First-principles data

r2SCAN run on Ir2Ta2Ca [I4/mmm] finished: calcium electric field gradient (V_zz) = 1.26 ×10²¹ V/m², calcium electric field gradient (EFG) asymmetry parameter = 0.00, Ca quadrupolar coupling magnitude = 1.24 MHz, Ca NQR frequency ν_NQR (highest line) = 0.267 MHz, tantalum electric field gradient (V_zz) = 24.2 ×10²¹ V/m², tantalum electric field gradient (EFG) asymmetry parameter = 0.00